Simulation summary

r2SCAN+rVV10 gives LiVO2(OH)2 (space group C2/c) a formation energy of -1.99 eV/atom.

r2SCAN predicts that SrTi15C12O6 (space group P-31m) has a formation energy of -1.67 eV/atom.